Computed values

LAK on r2SCAN geometries predicts that an O atom (bonded to 1 In, 1 Ga and 2 Zn at 1.90 to 2.19 Å) in non-crystalline InGaZnO4 (no defects, quench #1) (remark: such values missed their lab check; a learned potential made the glass) has a NQCC C_Q for ¹⁷O of 2.25 MHz.

LAK on r2SCAN geometries predicts that an O atom (bonded to 4 In; 2.99 Å from the defect) at interstitial H (charge -1; as H on metal; nearest metals In at 1.9 Å, In at 2.0 Å, In at 2.8 Å, In at 2.8 Å and In at 3.3 Å) in non-crystalline In2O3 (remark: such values missed their lab check; a learned potential made the glass; usually not the lowest form at this charge) has a NQCC C_Q for ¹⁷O of 1.23 MHz.

LAK on r2SCAN geometries gives an O atom (bonded to 1 In, 2 Ga and 1 Zn; 3.89 Å from the defect) at interstitial H (charge -1; as a hydroxyl; nearest metals Zn at 2.5 Å, In at 2.7 Å, In at 2.8 Å, Ga at 2.9 Å and Zn at 2.9 Å) in non-crystalline In–Ga–Zn oxide with [In]:[Ga]:[Zn] = 2:2:1 (remark: such values missed their lab check; a learned potential made the glass; it may ionize in a larger cell; metals trap two of the electrons, and in HSE06 such forms are almost never as stable as charge +1; includes a lasting rearrangement of the glass) a NQCC C_Q for ¹⁷O of -1.50 MHz.

DFT (r2SCAN) predicts that an O atom (bonded to 1 In, 1 Ga and 2 Zn at 1.88 to 2.24 Å) in non-crystalline In–Ga–Zn oxide with [In]:[Ga]:[Zn] = 5:1:3 (no defects, quench #1) (remark: such values missed their lab check; a learned potential made the glass) has a NQCC C_Q for ¹⁷O of -3.13 MHz and an asymmetry parameter of the nuclear quadrupole interaction of 0.32.

DFT (r2SCAN) gives an O atom (bonded to 3 Ga; 3.04 Å from the defect) at an O vacancy holding one H (charge +1; as H on metal; the missing O was bonded to 3 Ga; nearest metals Ga at 1.8 Å, Ga at 1.8 Å, Ga at 2.6 Å, Ga at 3.1 Å and Ga at 3.4 Å) in non-crystalline Ga2O3 (remark: such values missed their lab check; a learned potential made the glass) a NQCC C_Q for ¹⁷O of 6.19 MHz and an asymmetry parameter of the nuclear quadrupole interaction of 0.55.

HSE06 on r2SCAN geometries predicts that an O atom (bonded to 2 Ga and 1 Zn at 1.81 to 1.95 Å) in non-crystalline In–Ga–Zn oxide with [In]:[Ga]:[Zn] = 2:1:2 (no defects, quench #1) (remark: such values missed their lab check; a learned potential made the glass) has a NQCC C_Q for ¹⁷O of 5.33 MHz.

r2SCAN with semicore states gives an O atom (bonded to 1 In and 3 Zn at 1.97 to 2.19 Å) in non-crystalline In–Ga–Zn oxide with [In]:[Ga]:[Zn] = 5:1:6 (no defects, quench #2) (remark: such values missed their lab check; a learned potential made the glass) a NQCC C_Q for ¹⁷O of 2.78 MHz.

HSE06 on r2SCAN geometries gives an O atom (bonded to 2 In and 1 Zn; 3.97 Å from the defect) at an O vacancy holding one H (charge +1; as H on metal; the missing O was bonded to 1 In and 3 Zn; nearest metals Zn at 1.7 Å, In at 2.2 Å, Zn at 2.4 Å, Zn at 2.5 Å and In at 3.3 Å) in a-In-Zn-O (cation ratio In:Zn = 1:1) (remark: such values missed their lab check; a learned potential made the glass; the sign means little, as η is near 1) a NQCC C_Q for ¹⁷O of 3.91 MHz.

LAK on r2SCAN geometries gives an O atom (bonded to 1 Ga and 3 Zn; to 4 Zn without the defect; 3.63 Å from the defect) at an O vacancy holding one H (charge +1; as H on metal; the missing O was bonded to 1 Ga and 3 Zn; nearest metals Zn at 1.7 Å, Zn at 1.8 Å, Zn at 2.6 Å, Ga at 3.2 Å and Ga at 3.2 Å) in a-Ga-Zn-O (cation ratio Ga:Zn = 1:1) (remark: such values missed their lab check; a learned potential made the glass; includes a lasting rearrangement of the glass) a NQCC C_Q for ¹⁷O of 1.15 MHz.

r2SCAN with semicore states gives an O atom (bonded to 1 In and 2 Ga at 1.83 to 2.32 Å) in non-crystalline In–Ga–Zn oxide with [In]:[Ga]:[Zn] = 1:2:1 (no defects, quench #4) (remark: such values missed their lab check; a learned potential made the glass) a NQCC C_Q for ¹⁷O of 6.39 MHz.

DFT (r2SCAN) gives an O atom (bonded to 2 In and 2 Ga; 2.86 Å from the defect) at an O vacancy holding one H (charge -1; as H on metal; the missing O was bonded to 3 In and 1 Ga; nearest metals In at 1.6 Å, In at 1.7 Å, In at 2.5 Å, In at 3.3 Å and In at 3.4 Å) in amorphous In-Ga-Zn oxide (In:Ga:Zn = 4:1:1) (remark: such values missed their lab check; a learned potential made the glass; it may ionize in a larger cell; metals trap two of the electrons, and in HSE06 such forms are almost never as stable as charge +1) a NQCC C_Q for ¹⁷O of 3.81 MHz and an asymmetry parameter of the nuclear quadrupole interaction of 0.42.

r2SCAN with semicore states gives an O atom (bonded to 2 In and 1 Ga at 1.84 to 2.20 Å) (the higher in coupling of 2 such) in amorphous In-Ga oxide (In:Ga = 1:1) (defect-free, quenched sample 2) (remark: such values missed their lab check; a learned potential made the glass) a NQCC C_Q for ¹⁷O of 6.47 MHz.

DFT (r2SCAN) predicts that an O atom (bonded to 1 In and 2 Ga; 2.70 Å from the defect) at interstitial H (charge -1; as H on metal; nearest metals Zn at 1.8 Å, In at 1.8 Å, Ga at 2.6 Å, Zn at 2.9 Å and Zn at 3.0 Å) in amorphous In-Ga-Zn oxide (In:Ga:Zn = 1:3:2) (remark: such values missed their lab check; a learned potential made the glass; usually not the lowest form at this charge) has a NQCC C_Q for ¹⁷O of 5.70 MHz and an asymmetry parameter of the nuclear quadrupole interaction of 0.80.

LAK on r2SCAN geometries predicts that an O atom (bonded to 1 In, 2 Ga and 1 Zn at 2.00 to 2.13 Å) in non-crystalline In–Ga–Zn oxide with [In]:[Ga]:[Zn] = 4:2:3 (no defects, quench #4) (remark: such values missed their lab check; a learned potential made the glass) has a NQCC C_Q for ¹⁷O of 1.00 MHz.

LAK on r2SCAN geometries predicts that an O atom (bonded to 1 In and 2 Ga at 1.84 to 2.19 Å) in a-In-Ga-O (cation ratio In:Ga = 1:2) (no defects, quench #2) (remark: such values missed their lab check; a learned potential made the glass) has a NQCC C_Q for ¹⁷O of 4.69 MHz.

DFT (r2SCAN) predicts that an O atom (bonded to 3 In and 1 Ga; 2.94 Å from the defect) at an O vacancy (charge 0; the missing O was bonded to 2 In and 1 Ga; nearest metals Ga at 1.6 Å, In at 1.9 Å, In at 2.6 Å, In at 3.5 Å and In at 3.7 Å) in non-crystalline In–Ga–Zn oxide with [In]:[Ga]:[Zn] = 3:1:1 (remark: such values missed their lab check; a learned potential made the glass; it may ionize in a larger cell) has a NQCC C_Q for ¹⁷O of 3.93 MHz and an asymmetry parameter of the nuclear quadrupole interaction of 0.47.

LAK on r2SCAN geometries predicts that an O atom (bonded to 3 Zn at 1.85 to 1.94 Å) in non-crystalline In–Ga–Zn oxide with [In]:[Ga]:[Zn] = 1:3:6 (no defects, quench #3) (remark: such values missed their lab check; a learned potential made the glass) has a NQCC C_Q for ¹⁷O of 4.33 MHz.

DFT (r2SCAN) predicts that an O atom (bonded to 3 In at 2.05 to 2.22 Å) in a-In-Ga-O (cation ratio In:Ga = 3:1) (no defects, quench #4) (remark: such values missed their lab check; a learned potential made the glass) has a NQCC C_Q for ¹⁷O of 6.01 MHz and an asymmetry parameter of the nuclear quadrupole interaction of 0.18.

HSE06 on r2SCAN geometries gives an O atom (bonded to 1 In and 3 Zn; 2.85 Å from the defect) at an O vacancy holding one H (charge -1; as H on metal; the missing O was bonded to 2 Ga and 1 Zn; nearest metals Ga at 1.6 Å, Zn at 2.0 Å, In at 3.0 Å, Zn at 3.2 Å and Zn at 3.4 Å) in amorphous In-Ga-Zn oxide (In:Ga:Zn = 1:1:2) (remark: such values missed their lab check; a learned potential made the glass; it may ionize in a larger cell; metals trap two of the electrons, and in HSE06 such forms are almost never as stable as charge +1; includes a lasting rearrangement of the glass) a NQCC C_Q for ¹⁷O of -2.31 MHz.

DFT (r2SCAN) gives an O atom (bonded to 4 In; 2.85 Å from the defect) at an O vacancy (charge 0; the missing O was bonded to 2 In and 1 Ga; nearest metals Ga at 1.8 Å, In at 2.1 Å, In at 2.6 Å, In at 3.1 Å and In at 3.2 Å) in non-crystalline In–Ga–Zn oxide with [In]:[Ga]:[Zn] = 10:1:1 (remark: such values missed their lab check; a learned potential made the glass; it may ionize in a larger cell) a NQCC C_Q for ¹⁷O of 2.38 MHz and an asymmetry parameter of the nuclear quadrupole interaction of 0.88.

DFT (r2SCAN) gives an O atom (bonded to 3 In and 1 Ga; 3.30 Å from the defect) at an O vacancy holding one H (charge +1; as H on metal; the missing O was bonded to 1 In, 1 Ga and 2 Zn; nearest metals Zn at 2.0 Å, Zn at 2.0 Å, In at 2.5 Å, Ga at 2.9 Å and Ga at 3.2 Å) in non-crystalline In–Ga–Zn oxide with [In]:[Ga]:[Zn] = 3:1:2 (remark: such values missed their lab check; a learned potential made the glass) a NQCC C_Q for ¹⁷O of 3.29 MHz and an asymmetry parameter of the nuclear quadrupole interaction of 0.66.

LAK on r2SCAN geometries gives an O atom (bonded to 2 In and 2 Ga; 3.64 Å from the defect) at an O vacancy (charge 0; the missing O was bonded to 3 Ga; nearest metals Ga at 1.5 Å, Ga at 1.6 Å, Ga at 2.3 Å, In at 3.1 Å and Ga at 3.4 Å) in a-In-Ga-O (cation ratio In:Ga = 1:5) (remark: such values missed their lab check; a learned potential made the glass; the sign means little, as η is near 1) a NQCC C_Q for ¹⁷O of -1.75 MHz.

DFT (r2SCAN) gives an O atom (bonded to 2 In, 1 Ga and 1 Zn; 2.89 Å from the defect) at interstitial H (charge -1; as H on metal; nearest metals Ga at 1.8 Å, In at 2.0 Å, Zn at 2.5 Å, In at 3.1 Å and Ga at 3.2 Å) in amorphous In-Ga-Zn oxide (In:Ga:Zn = 2:1:1) (remark: such values missed their lab check; a learned potential made the glass; usually not the lowest form at this charge) a NQCC C_Q for ¹⁷O of -2.94 MHz and an asymmetry parameter of the nuclear quadrupole interaction of 0.31.

HSE06 on r2SCAN geometries gives an O atom (bonded to 3 In; 3.51 Å from the defect) at an O vacancy holding one H (charge +1; as H on metal; the missing O was bonded to 1 In and 2 Ga; nearest metals Ga at 2.1 Å, Ga at 2.5 Å, In at 3.1 Å, Ga at 3.2 Å and Ga at 3.6 Å) in amorphous In-Ga oxide (In:Ga = 2:1) (remark: such values missed their lab check; a learned potential made the glass) a NQCC C_Q for ¹⁷O of 6.37 MHz.

DFT (r2SCAN) predicts that an O atom (bonded to 3 Ga; 2.40 Å from the defect) at an O vacancy (charge +2; the missing O was bonded to 3 Ga and 1 Zn; nearest metals Ga at 1.9 Å, Zn at 2.4 Å, Ga at 2.4 Å, Ga at 2.5 Å and Ga at 3.2 Å) in a-Ga-Zn-O (cation ratio Ga:Zn = 5:1) (remark: such values missed their lab check; a learned potential made the glass) has a NQCC C_Q for ¹⁷O of 6.54 MHz and an asymmetry parameter of the nuclear quadrupole interaction of 0.19.